{"compound": "InAu₂Sb₃", "space_group": "Imm2", "method": "PET-MAD-S 1.6 (machine-learned potential)", "formation energy [eV/atom]": 0.0}
{"compound": "SnSi3O8", "space_group": "C2", "method": "PBE+rVV10L+U", "electron effective mass [m_e]": 0.69}
{"compound": "NaBiO2", "space_group": "P4mm", "method": "PBEsol", "remark": "doubtful", "hole mass (harmonic mean over directions) [m_e]": 1.614}
{"compound": "InGaSe2", "space_group": "P-6m2", "system": "-0.8% biaxial strain in the (0001) plane", "method": "r2SCAN+D3(BJ)", "hole mass (harmonic mean over directions) [m_e]": 0.326, "energy relative to the unstrained cell [meV/atom]": 1.222, "mean in-plane stress, positive in tension [GPa]": -0.856}